DFT results

When an O atom (bonded to 3 Ga; 3.95 Å from the defect) at interstitial H (charge -1; as a hydroxyl; nearest metals In at 2.5 Å, Ga at 2.6 Å, Ga at 2.6 Å, In at 3.0 Å and Ga at 3.2 Å) in amorphous In-Ga oxide (In:Ga = 1:5) is calculated with HSE06 on r2SCAN geometries (remark: such values missed their lab check; a learned potential made the glass; metals trap two of the electrons, and in HSE06 such forms are almost never as stable as charge +1), the nuclear quadrupole coupling constant C_Q of ¹⁷O is 5.12 MHz.
We ran PBEsol ΔSCF on r2SCAN+rVV10 geometries on a C atom (in C9H17N2Zr; bonded to 3 H and N; C-N 1.46 Å; one of 3 alike) of the adsorbed product of the step O-H* + ZrCp(NMe2)3 → O-Zr(C5H5)(NMe2)2* + HNMe2 on amorphous HfO2 surface with OH at an areal density of 6.7 nm⁻² (surface coverage 0.84 nm⁻²) (remark: its lab check passed, but had no case like this; one small patch, and a learned potential made the glass; the product may have lower forms) and found that its C 1s BE (vs. E_vac of the adsorbate-free surface, one-point calibration to experiment) is 289.59 eV.
We ran DFT (PBEsol) on CaTiO3 (perovskite, 8 f.u. cell, 1 La in place of Ca, 1 Sc in place of Ti) (single stress-free SQS cell, P1) (remark: not checked against measurements) and found that its minimum Γ-point optical phonon wavenumber (40-atom cell, without LO/TO splitting) is 53 1/cm and its frequency of the highest zone-center optical mode (40 atoms per cell, no LO/TO splitting) is 785 1/cm.
We ran DFT (r2SCAN) on a defect pair of nitrogen at the oxygen position and nitrogen at the oxygen position in rutile SnO2 (charge -1, Cs but nearly C2h symmetry, local vibrational mode: the highest of 2, mainly a stretch of Sn-N) and found that its fractional contribution to the mode's kinetic energy from the defect nitrogen atom whose nearest tin neighbour is closer is 0.80, its kinetic energy distribution (KED) fraction for one oxygen atom in the vicinity of the defect is 0.10 and its angle between the c axis and the displacement of the defect N atom with the shorter nearest-Sn distance is 90 degrees.